We ran N12 on Ti4ZrFe5 in P4/mmm (at 6 GPa) and found that its DOS within ~0.2 eV of EF is 0.420 states/eV per atom. We ran vdW-DF2 on CrSi in P2_13, cubic ((110) in-plane biaxial strain of +3%) (remark: doubtful: the average over energy may be far from the value at the Fermi level itself, and can even change the other way) and found that its DOS within ~0.2 eV of EF is 1.133 states/eV per atom. We ran GGA-PBEsol on Sr2Fe3O5 in Immm, orthorhombic and found that its DOS within ~0.2 eV of EF is 0.404 states/eV per atom, its electron spin polarization in an energy window around EF is -70.00 % and its largest local spin magnetic moment μ_spin is 3.404 Bohr magnetons. When Ca2Cu3AlPb4 in P-4m2 is calculated with optB88-vdW, the DOS within ~0.2 eV of EF is 0.363 states/eV per atom. When AgCd in Pm-3m is calculated with GGA-PBEsol, the DOS within ~0.2 eV of EF is 0.254 states/eV per atom and the Fermi-surface average of vF is 15.13 10⁵ m/s. When TiAgF6 in Fm-3m, cubic (at the lattice parameters of HfAgF6) is calculated with r²SCAN, the DOS within ~0.2 eV of EF is 0.719 states/eV per atom. We ran optB88-vdW on NbSnPtTe6 in R3 (-1% biaxial strain in the (0001) plane) and found that its DOS within ~0.2 eV of EF is 0.522 states/eV per atom. We ran vdW-DF-cx on Fe2MnPd in Fm-3m, cubic (under an applied pressure of 10 GPa) and found that its DOS within ~0.2 eV of EF is 1.757 states/eV per atom, its Fermi-surface average of vF is 1.664 10⁵ m/s, its electron spin polarization in an energy window around EF is -12.74 % and its largest local spin magnetic moment μ_spin is 2.481 Bohr magnetons. When Ru3Ir2Co5 in P3m1, trigonal is calculated with GGA-PBEsol, the DOS within ~0.2 eV of EF is 1.071 states/eV per atom, the electron spin polarization in an energy window around EF is -1.02 % and the largest local spin magnetic moment μ_spin is 1.657 Bohr magnetons. We ran LDA on TiNbO4 in I-4m2 and found that its DOS within ~0.2 eV of EF is 0.747 states/eV per atom, its electron spin polarization in an energy window around EF is 47.92 % and its largest local spin magnetic moment μ_spin is 0.305 Bohr magnetons. We ran GGA-PBEsol on TiRu6Al in Pmm2, orthorhombic and found that its DOS within ~0.2 eV of EF is 0.960 states/eV per atom. We ran GGA-PBEsol on Ti2PtAl3 in Cmmm and found that its DOS within ~0.2 eV of EF is 0.684 states/eV per atom. We ran r²SCAN+SOC on NaCl-type CeS and found that its DOS within ~0.2 eV of EF is 2.340 states/eV per atom. We ran r²SCAN on Zr3CO in R-3, rhombohedral (at the lattice parameters of Zr3NO) and found that its DOS within ~0.2 eV of EF is 0.395 states/eV per atom. We ran r²SCAN on PdIrSi2 in P4mm, tetragonal and found that its DOS within ~0.2 eV of EF is 0.325 states/eV per atom and its Fermi-surface average of vF is 5.846 10⁵ m/s. We ran r²SCAN on CaLaSeS in P4mm, tetragonal and found that its DOS within ~0.2 eV of EF is 0.320 states/eV per atom, its Hill shear modulus is 39.14 GPa, its E_VRH is 98.27 GPa, its elastic tensor component C11 is 115.2 GPa, its elastic tensor component C12 is 65.95 GPa and its elastic tensor component C13 is 21.07 GPa.